Computed values

Calculations on BaHgPb (space group C2/m, #12) (+4.5% biaxial strain in the (001) plane) with r2SCAN yield a volume of 35.7 Å3/atom.
Calculations on La3Tl (space group Pm-3m, #221) (+2.4% biaxial strain in the (001) plane) with PBEsol yield a theoretical band gap Eg of 0.00 eV. In experiments on unstrained La3Tl (L1_2, AuCu3 type, Pm-3m), the band gap is 0 eV (a metal, no gap).
Calculations on SiSn (space group Pmma) with PET-OMAD-S (machine-learned potential) (remark: without LO-TO splitting) yield a highest-frequency Γ mode without LO–TO splitting of 420 cm^-1.
Calculations on Sr2TiNbO6 (space group P4/mmm) (+1.6% uniaxial strain along [001]) with PBEsol yield a near-Fermi-level density of states (DOS, window half-width ≈ 0.2 eV) of 0.192 states/eV per atom, an energy difference ΔE with respect to the unstrained lattice of 3.065 meV per atom and a uniaxial stress (+ tensile, − compressive) of 4.809 GPa.